{"formula": "ordered Mg0.5Zn0.5Se", "sg": "Cm", "xc": "r2SCAN+rVV10", "electron effective mass m_n* (density of states) [mₑ]": 0.18, "effective DOS N_c (T = 300 K) [per cm³]": 1.8e+18, "energy offset of the second conduction band from the first [eV]": 1.04, "valence-band hole effective mass [mₑ]": 0.98, "effective hole mass for density of states calculations [mₑ]": 2.3, "effective density of states in the valence band at room temperature [per cm³]": 8.7e+19}
{"formula": "Na2CdPd2O6", "sg": "C2/m", "xc": "r2SCAN", "electron effective mass m_n* (density of states) [mₑ]": 3.4, "effective DOS N_c (T = 300 K) [per cm³]": 1.5e+20, "energy offset of the second conduction band from the first [eV]": 0.26, "valence-band hole effective mass [mₑ]": 3.1, "effective hole mass for density of states calculations [mₑ]": 5.2, "effective density of states in the valence band at room temperature [per cm³]": 3e+20}
{"formula": "erbium copper tin sulfide (Er3CuSnS7)", "sg": "P63", "xc": "r2SCAN", "electron effective mass m_n* (density of states) [mₑ]": 1.2, "effective DOS N_c (T = 300 K) [per cm³]": 3.5e+19, "energy offset of the second conduction band from the first [eV]": 0.36, "valence-band hole effective mass [mₑ]": 1.3, "effective hole mass for density of states calculations [mₑ]": 1.9, "effective density of states in the valence band at room temperature [per cm³]": 6.6e+19}
{"formula": "Y4N2S3", "sg": "C2/c", "xc": "r2SCAN", "electron effective mass m_n* (density of states) [mₑ]": 3.4, "effective DOS N_c (T = 300 K) [per cm³]": 1.6e+20, "energy offset of the second conduction band from the first [eV]": 0.25, "valence-band hole effective mass [mₑ]": 1.7, "effective hole mass for density of states calculations [mₑ]": 2.9, "effective density of states in the valence band at room temperature [per cm³]": 1.2e+20}
{"formula": "Li3NiOF3", "sg": "P4/mmm", "xc": "r2SCAN+U", "electron effective mass m_n* (density of states) [mₑ]": 8.7, "effective DOS N_c (T = 300 K) [per cm³]": 6.5e+20, "E(next same-spin CB) − E(lowest CB) [eV]": 0.26, "valence-band hole effective mass [mₑ]": 0.86, "effective hole mass for density of states calculations [mₑ]": 2.1, "effective density of states in the valence band at room temperature [per cm³]": 7.5e+19}
{"formula": "KLi2RhF6", "sg": "C2/c", "xc": "r2SCAN", "electron effective mass m_n* (density of states) [mₑ]": 5.2, "effective DOS N_c (T = 300 K) [per cm³]": 3e+20, "energy offset of the second conduction band from the first [eV]": 0.00, "effective hole mass for density of states calculations [mₑ]": 33, "effective density of states in the valence band at room temperature [per cm³]": 4.8e+21, "ΔE(VB1–VB2) [eV]": 0.00}
{"formula": "SnRb2IBr5", "sg": "I4mm", "xc": "r2SCAN+rVV10", "electron effective mass m_n* (density of states) [mₑ]": 0.31, "effective DOS N_c (T = 300 K) [per cm³]": 4.4e+18, "energy offset of the second conduction band from the first [eV]": 3.64, "valence-band hole effective mass [mₑ]": 1.3, "effective hole mass for density of states calculations [mₑ]": 3.2, "effective density of states in the valence band at room temperature [per cm³]": 1.4e+20}
{"formula": "ordered Ba0.5Sr0.5Cu2V2O8", "sg": "I-42d", "xc": "r2SCAN", "electron effective mass m_n* (density of states) [mₑ]": 17, "effective DOS N_c (T = 300 K) [per cm³]": 1.8e+21, "E(next same-spin CB) − E(lowest CB) [eV]": 0.00, "valence-band hole effective mass [mₑ]": 16, "effective hole mass for density of states calculations [mₑ]": 12, "effective density of states in the valence band at room temperature [per cm³]": 1.1e+21}
{"formula": "thallium titanium chloride (TlTi2Cl6)", "sg": "C2/m", "xc": "r2SCAN+U+rVV10", "electron effective mass m_n* (density of states) [mₑ]": 3.7, "effective DOS N_c (T = 300 K) [per cm³]": 1.8e+20, "E(next same-spin CB) − E(lowest CB) [eV]": 0.70, "separation between E_c↑ and E_c↓ [eV]": 1.39, "valence-band hole effective mass [mₑ]": 5.5, "effective hole mass for density of states calculations [mₑ]": 6.8}
{"formula": "Eu2H3Br", "sg": "P-3m1", "xc": "r2SCAN", "electron effective mass m_n* (density of states) [mₑ]": 1.3, "effective DOS N_c (T = 300 K) [per cm³]": 3.8e+19, "E(next same-spin CB) − E(lowest CB) [eV]": 0.56, "separation between E_c↑ and E_c↓ [eV]": 0.43, "valence-band hole effective mass [mₑ]": 0.21, "effective hole mass for density of states calculations [mₑ]": 0.20}
{"formula": "C16H16CuN2O5", "sg": "P-1", "xc": "r2SCAN+rVV10", "electron effective mass m_n* (density of states) [mₑ]": 18, "effective DOS N_c (T = 300 K) [per cm³]": 2e+21, "E(next same-spin CB) − E(lowest CB) [eV]": 0.41, "effective hole mass for density of states calculations [mₑ]": 15, "effective density of states in the valence band at room temperature [per cm³]": 1.4e+21, "energy separation to the next valence band of the same spin [eV]": 0.13}
{"formula": "sodium calcium iridium oxide (Na2Ca2IrO6)", "sg": "C2/m", "xc": "r2SCAN", "electron effective mass m_n* (density of states) [mₑ]": 14, "effective DOS N_c (T = 300 K) [per cm³]": 1.3e+21, "E(next same-spin CB) − E(lowest CB) [eV]": 0.00, "valence-band hole effective mass [mₑ]": 17, "effective hole mass for density of states calculations [mₑ]": 15, "effective density of states in the valence band at room temperature [per cm³]": 1.5e+21}
{"formula": "AgScSnSe3", "sg": "Pnma", "xc": "r2SCAN+rVV10", "electron effective mass m_n* (density of states) [mₑ]": 2.1, "effective DOS N_c (T = 300 K) [per cm³]": 7.5e+19, "energy offset of the second conduction band from the first [eV]": 0.00, "valence-band hole effective mass [mₑ]": 1.1, "effective hole mass for density of states calculations [mₑ]": 2.0, "effective density of states in the valence band at room temperature [per cm³]": 7.2e+19}
{"formula": "rubidium lanthanum copper sulfide (RbLa2CuS4)", "sg": "Cmcm", "xc": "r2SCAN+rVV10", "electron effective mass m_n* (density of states) [mₑ]": 0.97, "effective DOS N_c (T = 300 K) [per cm³]": 2.4e+19, "energy offset of the second conduction band from the first [eV]": 0.00, "valence-band hole effective mass [mₑ]": 3.1, "effective hole mass for density of states calculations [mₑ]": 5.5, "effective density of states in the valence band at room temperature [per cm³]": 3.3e+20}
{"formula": "Ba2Y2CuPtO8", "sg": "Pnma", "xc": "r2SCAN", "electron effective mass m_n* (density of states) [mₑ]": 13, "effective DOS N_c (T = 300 K) [per cm³]": 1.1e+21, "E(next same-spin CB) − E(lowest CB) [eV]": 0.00, "valence-band hole effective mass [mₑ]": 8.6, "effective hole mass for density of states calculations [mₑ]": 10, "effective density of states in the valence band at room temperature [per cm³]": 8.4e+20}
{"formula": "BiFeO(AsO4)", "sg": "P-1", "xc": "r2SCAN+U", "electron effective mass m_n* (density of states) [mₑ]": 1.9, "effective DOS N_c (T = 300 K) [per cm³]": 6.7e+19, "E(next same-spin CB) − E(lowest CB) [eV]": 0.20, "effective hole mass for density of states calculations [mₑ]": 24, "effective density of states in the valence band at room temperature [per cm³]": 2.9e+21, "energy separation to the next valence band of the same spin [eV]": 0.00}
{"formula": "thallium scandium neptunium sulfide (Tl2ScNpS4)", "sg": "P2/m", "xc": "r2SCAN+rVV10", "electron effective mass m_n* (density of states) [mₑ]": 1.2, "effective DOS N_c (T = 300 K) [per cm³]": 3.1e+19, "E(next same-spin CB) − E(lowest CB) [eV]": 0.07, "valence-band hole effective mass [mₑ]": 0.61, "effective hole mass for density of states calculations [mₑ]": 1.7, "effective density of states in the valence band at room temperature [per cm³]": 5.7e+19}
{"formula": "MgMn5CrP6O24", "sg": "P1", "xc": "r2SCAN+U", "electron effective mass m_n* (density of states) [mₑ]": 12, "effective DOS N_c (T = 300 K) [per cm³]": 9.9e+20, "E(next same-spin CB) − E(lowest CB) [eV]": 0.23, "separation between E_c↑ and E_c↓ [eV]": 0.02, "valence-band hole effective mass [mₑ]": 7.8, "effective hole mass for density of states calculations [mₑ]": 6.1}
{"formula": "cesium potassium iodide (CsK2I3)", "sg": "Immm", "xc": "r2SCAN+rVV10", "electron effective mass m_n* (density of states) [mₑ]": 0.35, "effective DOS N_c (T = 300 K) [per cm³]": 5.2e+18, "energy offset of the second conduction band from the first [eV]": 1.08, "valence-band hole effective mass [mₑ]": 2.6, "effective hole mass for density of states calculations [mₑ]": 3.2, "effective density of states in the valence band at room temperature [per cm³]": 1.4e+20}
{"formula": "C9H13N3O4", "sg": "P-1", "xc": "r2SCAN+rVV10", "electron effective mass m_n* (density of states) [mₑ]": 8.3, "effective DOS N_c (T = 300 K) [per cm³]": 5.9e+20, "energy offset of the second conduction band from the first [eV]": 0.00, "valence-band hole effective mass [mₑ]": 7.3, "effective hole mass for density of states calculations [mₑ]": 5.2, "effective density of states in the valence band at room temperature [per cm³]": 2.9e+20}
{"formula": "potassium lithium copper fluoride (KLi2CuF8)", "sg": "P-1", "xc": "r2SCAN", "electron effective mass m_n* (density of states) [mₑ]": 20, "effective DOS N_c (T = 300 K) [per cm³]": 2.2e+21, "E(next same-spin CB) − E(lowest CB) [eV]": 0.56, "effective hole mass for density of states calculations [mₑ]": 23, "effective density of states in the valence band at room temperature [per cm³]": 2.8e+21, "energy separation to the next valence band of the same spin [eV]": 0.09}
{"formula": "TiSr2GeO6", "sg": "Fm-3m", "xc": "r2SCAN", "electron effective mass m_n* (density of states) [mₑ]": 8.3, "effective DOS N_c (T = 300 K) [per cm³]": 6e+20, "energy offset of the second conduction band from the first [eV]": 0.00, "valence-band hole effective mass [mₑ]": 1.8, "effective hole mass for density of states calculations [mₑ]": 5.0, "effective density of states in the valence band at room temperature [per cm³]": 2.8e+20}
{"formula": "WCa3O5Cl2", "sg": "Pnma", "xc": "r2SCAN", "electron effective mass m_n* (density of states) [mₑ]": 5.0, "effective DOS N_c (T = 300 K) [per cm³]": 2.8e+20, "energy offset of the second conduction band from the first [eV]": 0.00, "valence-band hole effective mass [mₑ]": 2.3, "effective hole mass for density of states calculations [mₑ]": 4.9, "effective density of states in the valence band at room temperature [per cm³]": 2.8e+20}
{"formula": "Ag2TiSnS4", "sg": "Pmn21", "xc": "r2SCAN", "electron effective mass m_n* (density of states) [mₑ]": 3.4, "effective DOS N_c (T = 300 K) [per cm³]": 1.5e+20, "energy offset of the second conduction band from the first [eV]": 0.00, "valence-band hole effective mass [mₑ]": 1.4, "effective hole mass for density of states calculations [mₑ]": 3.9, "effective density of states in the valence band at room temperature [per cm³]": 1.9e+20}
{"formula": "barium strontium zinc oxide (BaSr2ZnO4)", "sg": "Cmcm", "xc": "r2SCAN", "electron effective mass m_n* (density of states) [mₑ]": 0.46, "effective DOS N_c (T = 300 K) [per cm³]": 7.9e+18, "energy offset of the second conduction band from the first [eV]": 0.64, "valence-band hole effective mass [mₑ]": 5.8, "effective hole mass for density of states calculations [mₑ]": 9.7, "effective density of states in the valence band at room temperature [per cm³]": 7.6e+20}
{"formula": "ZnH2P2O7", "sg": "C2/c", "xc": "r2SCAN", "electron effective mass m_n* (density of states) [mₑ]": 0.47, "effective DOS N_c (T = 300 K) [per cm³]": 8e+18, "energy offset of the second conduction band from the first [eV]": 1.92, "valence-band hole effective mass [mₑ]": 6.8, "effective hole mass for density of states calculations [mₑ]": 12, "effective density of states in the valence band at room temperature [per cm³]": 1e+21}
{"formula": "C2P4O4S4F4", "sg": "P2/c", "xc": "r2SCAN+rVV10", "electron effective mass m_n* (density of states) [mₑ]": 2.2, "effective DOS N_c (T = 300 K) [per cm³]": 8.1e+19, "energy offset of the second conduction band from the first [eV]": 0.00, "valence-band hole effective mass [mₑ]": 1.9, "effective hole mass for density of states calculations [mₑ]": 1.8, "effective density of states in the valence band at room temperature [per cm³]": 6.3e+19}
{"formula": "francium bismuth manganese chloride (FrBiMnCl6)", "sg": "P312", "xc": "r2SCAN+U+rVV10", "electron effective mass m_n* (density of states) [mₑ]": 0.98, "effective DOS N_c (T = 300 K) [per cm³]": 2.4e+19, "E(next same-spin CB) − E(lowest CB) [eV]": 0.38, "separation between E_c↑ and E_c↓ [eV]": 0.06, "valence-band hole effective mass [mₑ]": 12, "effective hole mass for density of states calculations [mₑ]": 8.5}
{"formula": "lithium cobalt oxide (Li3Co4O8)", "sg": "R-3m", "xc": "r2SCAN+U", "electron effective mass m_n* (density of states) [mₑ]": 7.8, "effective DOS N_c (T = 300 K) [per cm³]": 5.5e+20, "E(next same-spin CB) − E(lowest CB) [eV]": 0.42, "valence-band hole effective mass [mₑ]": 4.6, "effective hole mass for density of states calculations [mₑ]": 8.0, "effective density of states in the valence band at room temperature [per cm³]": 5.7e+20}
{"formula": "NbOI2Cl", "sg": "C2", "xc": "r2SCAN+rVV10", "electron effective mass m_n* (density of states) [mₑ]": 8.5, "effective DOS N_c (T = 300 K) [per cm³]": 6.2e+20, "energy offset of the second conduction band from the first [eV]": 0.05, "valence-band hole effective mass [mₑ]": 2.5, "effective hole mass for density of states calculations [mₑ]": 3.7, "effective density of states in the valence band at room temperature [per cm³]": 1.8e+20}
{"formula": "FeAgSi2O6", "sg": "C2/c", "xc": "r2SCAN+U", "electron effective mass m_n* (density of states) [mₑ]": 21, "effective DOS N_c (T = 300 K) [per cm³]": 2.4e+21, "E(next same-spin CB) − E(lowest CB) [eV]": 0.00, "valence-band hole effective mass [mₑ]": 7.9, "effective hole mass for density of states calculations [mₑ]": 12, "effective density of states in the valence band at room temperature [per cm³]": 1.1e+21}
{"formula": "orthorhombic NbO5P", "sg": "Pnma", "xc": "r2SCAN", "electron effective mass m_n* (density of states) [mₑ]": 3.5, "effective DOS N_c (T = 300 K) [per cm³]": 1.6e+20, "energy offset of the second conduction band from the first [eV]": 0.00, "valence-band hole effective mass [mₑ]": 2.6, "effective hole mass for density of states calculations [mₑ]": 6.1, "effective density of states in the valence band at room temperature [per cm³]": 3.8e+20}